## baddeleyite-type hafnium(IV) oxide, iron atom occupying a hafnium lattice site, charge state -2, 4 unpaired electrons
r2SCAN meta-GGA results
distance between Fe and its 7th closest O neighbour: 2.42 angstrom
Fe–O stretching force constant for the 7th nearest O atom: -0.9 eV/Å²